First-principles data

Formula & Symmetry & Functional & Calculated energy band gap [eV] \\
\hline
Be1 Cd4 Te6 Zn1 & No. 8 & evGW@r2SCAN & 2.40 \\